We ran r2SCAN+rVV10 on K4Ge(P2S6)2 (C2/c) and found that its nearest neighbours (P–S) is 1.96 Å, its nearest neighbours (Ge–S) is 2.22 Å and its nearest neighbours (K–S) is 3.15 Å.
When La4Cu3Sb8 (I-42m) is calculated with r2SCAN+rVV10, the nearest neighbours (Cu–Sb) is 2.60 Å, the nearest neighbours (Sb–Sb) is 3.13 Å and the nearest neighbours (La–Cu) is 3.27 Å.